Calculated properties

Formula; Space group; Theory; Result
monoclinic AlGa2Cu8; No. 12; DFT-r2SCAN; ρλ figure of merit along the worst transport axis 9.69 ×10⁻¹⁶ Ω m²
orthorhombic IrNi5Fe2; No. 55; DFT-r2SCAN; "ρλ figure of merit along the worst transport axis 15.3 ×10⁻¹⁶ Ω m²; charge-current spin polarization P_j 64 %"
tetragonal Pt2Zr2Ge; No. 127; DFT-r2SCAN; ρλ figure of merit along the worst transport axis 27.1 ×10⁻¹⁶ Ω m²
orthorhombic AuAgLa; No. 51; DFT-r2SCAN; ρλ figure of merit along the worst transport axis 19.0 ×10⁻¹⁶ Ω m²
hexagonal In4Mg7; No. 187; DFT-r2SCAN; ρλ figure of merit along the worst transport axis 26.3 ×10⁻¹⁶ Ω m²
Sc3Pd12Zn; P4/mmm; DFT-r2SCAN; ρλ figure of merit along the worst transport axis 22.6 ×10⁻¹⁶ Ω m²
orthorhombic Sn5In6Ca; No. 71; DFT-r2SCAN; ρλ figure of merit along the worst transport axis 16.1 ×10⁻¹⁶ Ω m²
monoclinic Cr2Mo2V3; No. 12; DFT-r2SCAN; ρλ figure of merit along the worst transport axis 15.4 ×10⁻¹⁶ Ω m²
orthorhombic BiGaAu2; No. 59; DFT-r2SCAN; ρλ figure of merit along the worst transport axis 14.9 ×10⁻¹⁶ Ω m²
monoclinic Bi4PdNi2; No. 12; DFT-r2SCAN; ρλ figure of merit along the worst transport axis 28.1 ×10⁻¹⁶ Ω m²
orthorhombic ZnMgCa3; No. 63; DFT-r2SCAN; ρλ figure of merit along the worst transport axis 16.5 ×10⁻¹⁶ Ω m²
hexagonal Pt3Mn2Sr; No. 191; DFT-r2SCAN; ρλ figure of merit along the worst transport axis 17.8 ×10⁻¹⁶ Ω m²